DFT results

| Crystal | Space group | System | Method | Remark | Result |
|---|---|---|---|---|---|
| tetragonal SrHfO3 | I4/mcm | Au substituting for Hf, 1 in 8 | LDA | doubtful | total spin magnetic moment of the cell 0.113 μ_B; largest on-site spin moment 0.046 μ_B |
| HfCoGe | P4/nmm | Si at the Ge position (Si_Ge), 1 of 8 replaced | BEEF-vdW | - | substitution energy E_sub -0.59 eV |
| ScHfN₂ (110) surface | P4/mmm | t_film = 9.0 Å | r2SCAN | - | E_surf 1.57 J/m^2 |
| Y₂PdGa (110) surface | P4/mmm | t_film = 9.9 Å | HSE06 | - | calculated band gap 0.00 eV |
| K₄InBrCl₄ | Cm | - | SCAN+rVV10 | - | directional harmonic mean hole mass ⟨1/mh*⟩⁻¹ 1.014 mₑ |
| Y₂IrPt₃Al₄ | P4̄m2 | Ta at the Y position (Ta_Y), 1 of 8 replaced | r2SCAN | - | DOS within ~0.4 eV of EF 0.509 states/eV per atom |
| BaCu2O2 | I41/amd | B substituting for Cu, 1 in 12 | r2SCAN | - | substitution energy E_sub -0.62 eV |
| BaGaAl (100) surface | P4/nmm | t_film = 8.9 Å | PBEsol | - | calculated band gap 0.00 eV |